compound  case  method  remark  result
reaction Zr(N(CH3)2)4* → Zr(N(CH3)2)3* + N(CH3)2* on Al-terminated D023-ZrAl3(110)  -  optB88-vdW//rev-vdW-DF2  this method puts whole depositions too far uphill  reaction energy for separately adsorbed reactants and products -1.04 eV
Cl-covered Si0.5Ge0.5(100) surface (2×1, 1 Cl on each dimer atom)  etch step (*Si)SiCl3 → *SiCl + SiCl2(g) (SiCl2 leaving; once the site has reacted with 2 HCl), at the Si that starts bonded to Cl at 2.04, Cl at 2.04, Cl at 2.04 and Si at 2.38 Å, whose 2.04 Å bond breaks, whose 2.38 Å bond breaks, 1.22 nm² cell  r2SCAN+rVV10  not checked against measurements; includes the strain of a crowded layer; may include the relief of strain in an etched pit; one random arrangement of the alloy  reaction energy with the products still on the surface, before desorption 1.24 eV
the reaction Ti(CH2)Cl3* → TiCl3* + CH2* on Si/Ti-terminated Ti5Si3(0001)  -  rev-vdW-DF2  this method puts whole depositions too far uphill; the program warned about an electronic state  reaction energy for separately adsorbed reactants and products -1.33 eV
bare tetragonal SrTiO3(001), SrO-ended  etch step CCl4(g) → CCl3 (on 1 Sr) + Cl (on 2 Sr), where the CCl3 is held only through its Cl, with no bond from its C to the surface (CCl4 breaking its C-Cl bond), 1.21 nm² cell  rev-vdW-DF2//r2SCAN+rVV10  not checked against measurements; the path was followed in a higher electronic state  reaction energy ΔE_r from the isolated reactants to the product 0.50 eV
otherwise clean In0.5Ga0.5As(110)  reaction H* + H* → H2(g) (recombinative desorption) at two bonded surface atoms (Ga-H and As-H), 1.46 nm² cell  r2SCAN+rVV10  not checked against measurements; one random arrangement of the alloy  reaction energy to the separated products 0.08 eV; reaction energy ΔE before by-product desorption, products adsorbed 0.00 eV; energy required to desorb the gaseous product 0.07 eV
reaction TiCp2* + H* → Ti(Cp)* + CpH* on Si/Ti-terminated C54-TiSi2(131) (axes a < b < c)  -  optB88-vdW//rev-vdW-DF2  this method puts whole depositions too far uphill; an adsorbate's ring lies on the surface, and has nearly left its metal  reaction energy for separately adsorbed reactants and products 0.68 eV
CH3C(CH3)N_ads → CH3CCH3_ads + N_ads on aluminum-terminated Ni2Al3(10-11)  -  rev-vdW-DF2  not checked against measurements  reaction energy for separately adsorbed reactants and products -0.82 eV
the reaction COH* → CO* + H* on Ir(100)  -  optB88-vdW//rev-vdW-DF2  not checked against measurements  reaction energy for separately adsorbed reactants and products -0.96 eV
reaction CO* → C* + O* on Al-terminated RuAl(100) precovered with 11.2 CO per nm²  1.07 nm² cell  RPBE//rev-vdW-DF2  not checked against measurements; an adsorbed state may be short-lived; the layer rearranges into a higher form than its reference, and a lower one may exist  reaction energy for separately adsorbed reactants and products 1.77 eV
amorphous SiO2 with 4.1 OH/nm²  reaction O-H* + O-GeF3* → (O)2GeF2* + HF (later ligand exchange; following O-H* + GeF4 → O-GeF3* + HF; the grafted Ge is bonded to one O and one OH of the surface), 1.45 nm² cell  HSE06-D3(BJ)//r2SCAN+rVV10  not checked against measurements; one patch of a glass that a learned potential made  reaction energy to the separated products 0.52 eV; reaction energy ΔE before by-product desorption, products adsorbed 0.38 eV; energy required to desorb the gaseous product 0.13 eV
the reaction Al(CH3)* → Al* + CH3* on Al/Ir-terminated IrAl(110) precovered with 9.8 Al per nm²  1.02 nm² cell  optB88-vdW//rev-vdW-DF2  this method puts whole depositions too far uphill; an adsorbed state may be short-lived; the search may have missed a lower arrangement of the layer  reaction energy for separately adsorbed reactants and products -0.24 eV
the reaction SiHF2* → SiF2* + H* on Si-terminated Mo5Si3(110)  -  optB88-vdW//rev-vdW-DF2  not checked against measurements  reaction energy for separately adsorbed reactants and products -0.03 eV
amorphous-phase La2Si2O7  reaction La-O + H2 → La-H + H-O of one molecule with one La-O bond, at one 2.43 Å bond picked as typical, with the attacked La bonded to 8 O, and the leaving O to 1 Si and 2 La at angles of 108° and 157° to the bond  r2SCAN on r2SCAN+rVV10 geometries  the same calculation in r2SCAN+rVV10 missed its lab check on reaction energies; a learned potential made the glass; other bonds change too; the search is unsure in glasses with a metal; the attacked bond doesn't fully break  ΔE_rxn (vs. free molecule + empty glass, negative = favourable) 1.76 eV
H2* → 2 H* on the (111) facet of Al3Sc, Al/Sc-terminated and precovered with 8.6 Cl per nm²  1.16 nm² cell  r2SCAN+rVV10//rev-vdW-DF2  not checked against measurements  reaction energy for separately adsorbed reactants and products -0.72 eV
the reaction Hf(N(CH3)2)4(NH3)* → Hf(N(CH3)2)3(NH3)* + N(CH3)2* on Hf/N-terminated HfN(100)  -  RPBE//rev-vdW-DF2  this method puts whole depositions too far uphill  reaction energy for separately adsorbed reactants and products -0.69 eV
reaction SiCl3N(CH3)2* → N(CH3)2* + SiCl3* on Mo/Si-terminated tetragonal MoSi2(110)  -  RPBE//rev-vdW-DF2  not checked against measurements  reaction energy for separately adsorbed reactants and products -0.34 eV
amorphous-phase CaMgSi2O6  reaction Si-O + NH3 → Si-NH2 + H-O of one molecule with one Si-O bond, at one 1.7 Å bond picked for a low transition state, with the attacked Si bonded to 5 O, and the leaving O to 2 Si at an angle of 126° to the bond  r2SCAN on r2SCAN+rVV10 geometries  the same calculation in r2SCAN+rVV10 missed its lab check on reaction energies; a learned potential made the glass; other bonds change too; the search is unsure in glasses with a metal  ΔE_rxn (vs. free molecule + empty glass, negative = favourable) 0.18 eV
reaction Ni(acac)2* → Ni(CH3C(O)CHC(CH2)O)(acac)* + H* on Ni/Si-terminated NiSi(010) (axes b < a < c)  acac: acetylacetonate  RPBE//rev-vdW-DF2  this method puts whole depositions too far uphill; may include a sideways shift of the top layer, which this method favours  reaction energy for separately adsorbed reactants and products -0.53 eV
CH2CHCH(a) → C2H2(a) + CH2(a), CoSi2(110), Co/Si termination  -  optB88-vdW//rev-vdW-DF2  not checked against measurements  reaction energy for separately adsorbed reactants and products 0.00 eV
reaction CpH* → (Cp)* + H* on Ni-terminated δ-Ni2Si(100) (axes b < a < c) precovered with 15.3 Si per nm²  1.05 nm² cell  RPBE//rev-vdW-DF2  not checked against measurements; the surface itself rearranges  reaction energy for separately adsorbed reactants and products 0.32 eV
the reaction N2O* → N2* + O* on Ru(0001) precovered with 3.1 Me-amd per nm²  1.59 nm² cell, Me-amd: N,N'-dimethylacetamidinate  r2SCAN+rVV10//rev-vdW-DF2  not checked against measurements  reaction energy for separately adsorbed reactants and products -2.98 eV
the reaction Si2H6* → 2 SiH3* on Rh(111) precovered with 11.9 F per nm²  1.01 nm² cell  rev-vdW-DF2  not checked against measurements; an adsorbed state may be short-lived; it may split as it lands  reaction energy for separately adsorbed reactants and products 0.01 eV
Si2H6* → SiH3SiH2* + H* on tetragonal WSi2(112), Si-terminated, 4.8 CH3 nm⁻² precoverage  1.24 nm² cell  rev-vdW-DF2  not checked against measurements; the layer rearranges into a higher form than its reference, and a lower one may exist  reaction energy for separately adsorbed reactants and products 0.12 eV
HCOOH* → COOH* + H* on Mo(321) precovered with 2.7 CH2CHCH2/nm²  1.11 nm² cell  RPBE//rev-vdW-DF2  not checked against measurements  reaction energy for separately adsorbed reactants and products -0.66 eV